Crystal, Space group, System, Method, Remark, Result
CrPd12Sn3, "P4/mmm, tetragonal", -, GGA-PBEsol, -, electronic density of states near the Fermi level (within about 0.4 eV) 0.653 states/eV per atom; degree of spin polarisation around EF 34.37 %; maximum local spin moment 2.832 Bohr magnetons
Nb5W4Al, "P4/mmm, tetragonal", "neutral aluminum on the tungsten site (AlW) (14-fold site), supercell of 40 atoms", GGA-PBEsol, -, electronic density of states near the Fermi level (within about 0.4 eV) 0.672 states/eV per atom
Ti4TaC4, "I4/m, tetragonal", "neutral hydrogen interstitial (H_i), supercell of 36 atoms", OFR2, -, electronic density of states near the Fermi level (within about 0.4 eV) 0.371 states/eV per atom
NbVAl2, "P4/mmm, tetragonal", "chromium substitutional on vanadium (Cr_V), x_Cr = 25%", HSE, doubtful, electronic density of states near the Fermi level (within about 0.4 eV) 0.304 states/eV per atom; degree of spin polarisation around EF 12.52 %; total spin moment per cell 1.405 Bohr magnetons; maximum local spin moment 3.523 Bohr magnetons
Sc4IrNi2, "R-3m, rhombohedral", "neutral hydrogen interstitial (H_i), supercell of 28 atoms", r²SCAN+SOC, -, electronic density of states near the Fermi level (within about 0.4 eV) 0.518 states/eV per atom
Cu3SbSe4, I-42m, -, LDA, -, electronic density of states near the Fermi level (within about 0.4 eV) 0.375 states/eV per atom
La2Pt6Zn, "P-3m1, trigonal", -, r²SCAN, -, electronic density of states near the Fermi level (within about 0.4 eV) 0.340 states/eV per atom
ordered Hf0.5Ti1.5CN, "Pmmm, orthorhombic", "neutral titanium-site vacancy (VTi) (next to 2 C and 4 N), supercell of 32 atoms", r²SCAN, -, electronic density of states near the Fermi level (within about 0.4 eV) 0.232 states/eV per atom
ordered Ba0.5Sr0.5CuGe3, "Amm2, orthorhombic", -, LDA, -, electronic density of states near the Fermi level (within about 0.4 eV) 0.238 states/eV per atom
Zr4BTe4, "C2/m, monoclinic", "selenium substitutional on tellurium (SeTe) (4-fold site), 1 out of 12", HSE, -, electronic density of states near the Fermi level (within about 0.4 eV) 0.264 states/eV per atom
In5AlAs6, "P-1, triclinic", "neutral arsenic on the aluminum site (AsAl), supercell of 48 atoms", r²SCAN+rVV10, -, electronic density of states near the Fermi level (within about 0.4 eV) 0.449 states/eV per atom
NbZn2Al, "P4/mmm, tetragonal", -, GGA-PBEsol, -, electronic density of states near the Fermi level (within about 0.4 eV) 0.245 states/eV per atom
Nb4ZnSi, "P4/mcc, tetragonal", -, HSE, -, electronic density of states near the Fermi level (within about 0.4 eV) 0.535 states/eV per atom
HfNb5C3N3, "P3m1, trigonal", "neutral carbon on the nitrogen site (CN) (site 2 of 3), supercell of 48 atoms", LAK, -, electronic density of states near the Fermi level (within about 0.4 eV) 0.309 states/eV per atom
Zr2RuGa8, P4/mmm, "Cd substituting for Ga (site 2 of 3), 1 in 32", HSE, -, electronic density of states near the Fermi level (within about 0.4 eV) 0.308 states/eV per atom
Ti11Sb5, "C2, monoclinic", "neutral titanium on the antimony site (TiSb) (site 2 of 2), supercell of 32 atoms", r²SCAN, -, electronic density of states near the Fermi level (within about 0.4 eV) 0.958 states/eV per atom